First-principles data

Calculations on Br₅Ca₄Sb [C2/m, #12] (+3% strain applied along the [010] axis) with HISS yield a me* of 0.49 m_e.